Computed values

Crystal  Space group  Method  Mixing enthalpy with respect to P63mc ZnS and P63mc MgS [meV per atom]
ordered Mg0.5Zn0.5S  Pmc21, no. 26  DFT (PBE)  10.01